First-principles data

Q: What does B3LYP-D4/C-PCM give for the third transition state in the aqueous cleavage of the In-O bond of In(OH)2(H2O)-OSi(OH)3 (a cluster model of a silicate of In) by HCl (3 further explicit waters, etchant at 1 mol/L, its parts already together, a path on which the metal first binds the new group; at this point: In-O breaks)?
A: The In–O_LG distance (LG: leaving group) is 2.869 Å and the unsigned wavenumber of the imaginary mode is 50 1/cm.